First-principles data

LDA gives LaY2NO2 (P-3m1) a density of states N(E) averaged over approximately E<sub>F</sub> ± 0.2 eV of 0.254 states/eV per atom. HSE12 predicts that YAgGa<sub>2</sub>Al (#22) has a mean atomic volume of 19.1 A^3/atom. r2SCAN+D3(BJ) predicts that ordered GaTe<sub>0.5</sub>Se<sub>0.5</sub> (#187) (-2.4% uniaxial strain along [11-20]) has a mean atomic volume of 27.0 A^3/atom. SCAN gives ScRhZn<sub>3</sub>Cd (#160) (remark: doubtful: it includes the strain energy of another functional's geometry) a mixing energy relative to ScRhZn<sub>4</sub> and ScRhCd<sub>4</sub> in the F-43m structure of 43.46 meV atom⁻¹. r²SCAN gives Cs<sub>2</sub>SrMg<sub>2</sub>S<sub>4</sub> (#12) a lowest optical phonon frequency at Γ (imaginary shown as negative) of 38.96 cm⁻¹, a mean electronic dielectric constant ε<sub>∞</sub> of 3.627 and a static refractive index n(0) averaged over directions of 1.905. r²SCAN gives CdPb<sub>4</sub>S<sub>5</sub> (#71) an average electron effective mass of 0.23 m_0. optB88-vdW gives rock salt InN (#225) (-1.6% biaxial strain in the (110) plane) a lowest optical phonon frequency at Γ (imaginary shown as negative) of 241.5 cm⁻¹. PET-OMAD-S (machine-learned potential) predicts that Li<sub>2</sub>CaPbBr<sub>6</sub> (#146) has a C44 of 10.51 GPa, a polycrystalline Poisson's ratio ν (Hill average) of 0.315, an isotropic aggregate V<sub>P</sub> of 2.773 km/s, an aggregate shear-wave velocity V<sub>S</sub> of 1.440 km/s and a Debye characteristic temperature from elastic data of 158.4 K.